{"formula": "SnNi2Sb", "sg": "P-6m2", "xc": "DFT-r2SCAN", "product of resistivity and electron mean free path in the ab plane [10⁻¹⁶ Ω m²]": 8.124, "out-of-plane (c-axis) ρλ product [10⁻¹⁶ Ω m²]": 15.90}